monoclinic LuBiO4 [P2/c] | DFT-r2SCAN | theoretical minimum direct band gap: 1.020 eV
tetragonal K2CdSnS4 [I-42m], +1% biaxial strain in the (110) plane | DFT-r2SCAN | (110) out-of-plane strain: -0.667 %
rhombohedral SrRhF6 [R-3] | vdW-DF-cx | magnetic moment: 0.12 μB per atom
trigonal GeS2 [P3_121] | DFT-HSE06 | lowest ω_opt(Γ) (< 0 if imaginary): 52.30 cm-1
Tl2PdHgCl6 [C2/m], +4.5% shear strain between [001] and [010] | B3PW91 | theoretical minimum direct band gap: 3.254 eV
tetragonal Co2HfGa [P4/mmm], +1.5% biaxial strain in the (001) plane | r2SCAN-L (remark: doubtful) | energy relative to the unstrained structure: 3.197 meV/atom
Nb3W [Pm-3n], +3.38% shear strain between [001] and [110] | PET-OMat-S (machine-learned potential) (remark: without LO-TO splitting) | highest-frequency Γ mode without LO–TO splitting: 297 cm-1
SrPdPt2O6 [Cmmm], +4.5% biaxial strain in the (100) plane | SOGGA | mean density of states in a window of roughly ±0.2 eV centred on E_F: 0.356 states/eV per atom | energy relative to the unstrained structure: 39.61 meV/atom | mean in-plane normal stress in the tension-positive convention: 11.20 GPa
orthorhombic LaScO3 [Imma] | DFT-PBEsol (remark: without LO-TO splitting) | highest-frequency Γ mode without LO–TO splitting: 685 cm-1
trigonal AlSiP [P3m1] | PET-OMat-S (machine-learned potential) | cell volume per atom: 20.8 Å³/atom
triclinic C6H4ClNO2 [P1], at 4 GPa | rVV10 (remark: without LO-TO splitting) | highest-frequency Γ mode without LO–TO splitting: 3164 cm-1
trigonal NaLiNb2O4 [P-3m1], 1 + 1 superlattice | PET-MAD-S 1.6 (machine-learned potential) | θ_D from elastic constants: 615.2 K